Simulation summary

Q: What does RPBE give for S substituting for Si at the coincidence interface of tetragonal WSi2(110) with N-terminated TiN(111) (one solute atom per 0.71 nm², matched at 4:9 surface cells, rotated by 0.2°, TiN strained by 1.2% and 0.4%) (remark: not checked against measurements; an idealized interface, with no sites tried inside the TiN)?
A: The minimum segregation energy over all sites, relative to a substitutional site in bulk WSi2 (negative if bound) is -1.62 eV.